amorphous ZnSnO3, reaction Sn-O + NH3 → Sn-NH2 + H-O of one molecule with one Sn-O bond, at one 2.04 Å bond picked as typical, with the attacked Sn bonded to 6 O, and the leaving O to 2 Sn and 1 Zn at angles of 127° and 128° to the bond / r2SCAN+rVV10 (remark: not checked against measurements; a learned potential made the glass; other bonds change too; the search is unsure in glasses with a metal; includes a lasting rearrangement of the glass) / energy of the pre-reaction complex relative to the gas-phase molecule and the bare glass: 1.15 eV
alpha-quartz GeO2, substitutional rhodium on the germanium site / r2SCAN meta-GGA (remark: the spin is unsure) / number of unpaired electrons in the +2 charge state: 1 / number of unpaired electrons in the +1 charge state: 0.0 / number of unpaired electrons in the 0 charge state: 1 / number of unpaired electrons in the -3 charge state: 0.0 / Rh site-projected magnetic moment inside the PAW augmentation sphere, defect charge +2: 0.42 Bohr magnetons / Rh site-projected magnetic moment inside the PAW augmentation sphere, defect charge 0: 0.62 Bohr magnetons
Ti(OiPr)4 adsorbed on hydroxylated wurtzite ZnO(0001), with 5.6 bridging OH per nm², coverage 0.69 per nm², intact / RPBE-D3//r2SCAN+rVV10 (remark: not checked against measurements; partly dissociated, with a bond stretched by over 18%; the slab has an unscreened polarization field; a bond of the surface opens) / adsorption energy (negative if bound): -2.66 eV
α-cristobalite SiO2(101) with a single-silanol surface concentration of 4.9 × 10¹⁴ cm⁻², reaction O-In(NMe2)2* + NH3 → O-In(NH2)(NMe2)* + HNMe2 (co-reactant's ligand exchange; following O-H* + In(NMe2)3 → O-In(NMe2)2* + HNMe2; the grafted In is bonded to one O and one OH of the surface), 1.63 nm² cell / rev-vdW-DF2//r2SCAN+rVV10 (remark: r2SCAN+rVV10 missed its lab check on barriers; a barrierless path may exist; a higher saddle may lie on the way; a lower path may exist; the saddle covers only a later part of the step; the saddle covers only part of the step; the starting surface has a lower form) / activation barrier for the reverse reaction, starting from the adsorbed products: 0.06 eV
bond-breaking step that turns adsorbed AlH3F into adsorbed AlH3 plus fluorine adatom on Al/Ru-terminated RuAl(110) / harmonic transition-state theory on optB88-vdW//rev-vdW-DF2 (remark: the same calculation in rev-vdW-DF2 missed its lab check on barriers) / log10 of the forward rate constant in s⁻¹ at 200 °C: 8.2 / log10 of the forward rate constant in s⁻¹ at 300 °C: 9.3 / log10 of the forward rate constant in s⁻¹ at 400 °C: 10.0 / log10 kb (s⁻¹ per site, unit coverages) at 300 °C: 13.1
AuSn [P63/mmc], (10-10) surface, NiAs-type structure, 18.9 Å slab, cut between atomic planes 1.26 Å apart, with Sn outermost on both sides, reconstructed in a cell of 4.36 × 11.21 Å, for the Sn atom 0.15 Å below the outermost atom / r2SCAN meta-GGA / q_Bader: 0.66 e / shortest Sn-Au interatomic distance: 2.772 Å
MoOBr–MoSi2(110) adsorption system (tetragonal substrate, molybdenum/silicon surface termination) / rev-vdW-DF2 / adsorption-induced change in zero-point energy: 0.05 eV / q_Bader(ads): -0.74 e / adsorption-induced work function change at a coverage of one adsorbate per 1.25 nm²: 0.10 eV / highest-frequency harmonic mode of the adsorbate: 727 cm⁻¹
Cl on O's site in amorphous In-Zn oxide (In:Zn = 1:5) / HISS (remark: a learned potential made the glass; not checked against measurements; the sites that gave a value needn't be typical; some of the neutral vacancies are shallow in r2SCAN, and may ionise in a larger cell) / standard deviation over sites of the Fermi level, counted upwards from the conduction band minimum, at which the ion takes two electrons and parts into a neutral O vacancy and a distant ion (charge +1): 0.40 eV
amorphous indium gallium zinc oxide with an atomic ratio of In:Ga:Zn = 10:1:1, O atom (bonded to 3 In; to 2 In and 1 Ga without the defect; 3.82 Å from the defect) at interstitial H (charge +1; as a hydroxyl; nearest metals In at 2.5 Å, In at 2.6 Å, In at 2.6 Å, In at 2.8 Å and In at 3.1 Å) / LAK on r2SCAN geometries (remark: such values missed their lab check; a learned potential made the glass; includes a lasting rearrangement of the glass) / ¹⁷O quadrupolar coupling constant C_Q: -4.84 MHz
bare Mo(110), Ru atom (bonded to 7 C, and to 3 Mo of the surface) of intact adsorbed (2,4-dimethylpentadienyl)(ethylcyclopentadienyl)ruthenium, coverage 0.89 per nm² / r2SCAN ΔSCF on r2SCAN+rVV10 geometries (remark: not checked against measurements; partly dissociated, with a bond stretched by over 18%; less sure for a transition metal in a compound) / core-level Ru 3d5/2 binding-energy shift (relative to Ru bonded to 10 C in gaseous Ru(EtCp)(dmpd), after adding the adsorbate-free surface's work function): -1.08 eV / initial-state part of the Ru 3d5/2 shift (relative to Ru bonded to 10 C in gaseous Ru(EtCp)(dmpd), after adding the adsorbate-free surface's work function): 1.70 eV / final-state (screening) part of the Ru 3d5/2 shift (relative to Ru bonded to 10 C in gaseous Ru(EtCp)(dmpd), after adding the adsorbate-free surface's work function): -2.78 eV
dissociation of adsorbed SiH4 into adsorbed SiH3 and H on F-precovered Ir(211) (14.6 F atoms per nm²), 1.09 nm² cell / harmonic transition-state theory on r2SCAN+rVV10//rev-vdW-DF2 (remark: the same calculation in rev-vdW-DF2 missed its lab check on clean surfaces' barriers; the layer has a lower arrangement that the search missed; counts from the reactant's rearranged layer; the top may be too high, as its layer is in a higher form than the reactant's; the barrier may be too low, as DFT didn't follow the whole path; any barrier to entering the layer is left out) / base-10 logarithm of the reaction probability per incident gas molecule at 300 °C, if not blocked by the layer: 0.0
orthorhombic Pt3Ge2 [Cmcm] / RPBE (remark: not checked against measurements; the lattice has imaginary phonons at 295 K in one or more functionals) / areal ballistic conductance for transport normal to the (001) plane: 0.509 ×10¹⁵ S/m² / areal ballistic conductance for transport normal to the (100) plane: 0.702 ×10¹⁵ S/m² / areal ballistic conductance for transport normal to the (010) plane: 0.453 ×10¹⁵ S/m² / areal ballistic conductance for transport normal to the (110) plane: 0.683 ×10¹⁵ S/m² / areal ballistic conductance for transport normal to the (101) plane: 0.661 ×10¹⁵ S/m² / areal ballistic conductance for transport normal to the (011) plane: 0.490 ×10¹⁵ S/m²
amorphous In2O3 (a-In2O3), O atom (bonded to 4 In at 2.17 to 2.19 Å), defect-free, quenched sample 7 / HSE06 on r2SCAN geometries (remark: such values missed their lab check; a learned potential made the glass; the sign means little, as η is near 1) / ¹⁷O quadrupolar coupling constant C_Q: 1.16 MHz
α-AlF3(11-20), ligand transfer F* + B(CH3)3 → CH3* + BF(CH3)2, which hands CH3 to a top Al atom (originally bonded to 5 F), 1.39 nm² cell / rev-vdW-DF2//r2SCAN+rVV10 (remark: not checked against measurements) / energy of the most stable bound state found, relative to the separated reactants: -0.79 eV / reaction energy from the most stable bound state found to the separated products: 0.97 eV
bare W(110), O atom (in OH; bonded to H, and to 2 W of the surface; donating an H bond to O) of reacted BuPO3H2 (split into C4H10O2P (on W) and OH (on W)), coverage 0.67 per nm² / RPBE ΔSCF on r2SCAN+rVV10 geometries (remark: not checked against measurements; other products may be lower) / core-level O 1s binding-energy shift (relative to O bonded to H and P in gaseous BuPO3H2, after adding the adsorbate-free surface's work function): -3.21 eV
fluorinated rutile SnO2(110) (9.3 F/nm²), reaction Sn(HCOO)4* → Sn vacancy + Sn(HCOO)4(g) at a top Sn atom (originally bonded to 5 O and 1 F), 1.29 nm² cell / ωB97M-V//r2SCAN+rVV10 (remark: not checked against measurements; a state may be metastable; sensitive to the slab's thickness) / desorption energy (E_des) of the etch product: 3.06 eV